Calculated properties

a shorted capacitor of polar (Pca21) Hf0.5Zr0.5O2 (001) between Nb(110) electrodes, 8 cation planes thick, ordered alloy, bcc Nb strained to fit the film, abrupt single-domain model, polarization counted from cubic fluorite, polarized from bottom to top, with one O moved from the film's outermost layer into the electrode at the bottom interface, one per 79 Å², neutral cell by r2SCAN+rVV10 (remark: not checked against measurements) => number of electrons that the defect gives the bottom electrode's own atoms (Bader) -0.55, number of electrons that the defect gives the top electrode's own atoms (Bader) -0.05, Bader charge of the moved O -1.39 e, depth of the moved O past the electrode's first metal plane 1.02 Å